crystal  symmetry  case  method  remark  top zone-centre optical mode [1/cm]
PdFe  Pm-3m  on the lattice of CoFe  MACE-MPA-0 (machine-learned potential)  without LO-TO splitting  287
Na2TlPO4  I-42m  -  SevenNet-l3i5 (machine-learned potential)  without LO-TO splitting  928
MgGeAl2In2Se8  Cm  -  MACE-MPA-0 (machine-learned potential)  without LO-TO splitting  290
Gd3Si7  Cmmm  -  r2SCAN meta-GGA  without LO-TO splitting  441